We ran DFT-PBEsol on FeCo (C2/m) and found that its shortest distance from Co to another atom is 2.389 Å.